PBEsol gives a neutral cobalt vacancy defect (VCo) (next to 8 Co and 4 Pt) in intermetallic FeCo₆Pt (space group P4/mmm, tetragonal) (32-atom cell) a mean outward shift of the defect site's first shell of neighbours of -0.010 Å and a largest shift of a host atom of 0.085 Å. PET-OMat-S (machine-learned potential) gives intermetallic AuAg₂ (space group P3̄m1, trigonal) a formation energy of 0.0 eV per atom. PBE predicts that Na₃LiBr₂Cl₂ (space group Cmm2, orthorhombic) has a transverse speed of sound in a polycrystal of 1.309 km/s and an elastic Debye temperature of 141.2 K. r²SCAN gives L12 Au₃Ag (space group Pm3̄m, cubic) a volume of 17 Å³ per atom.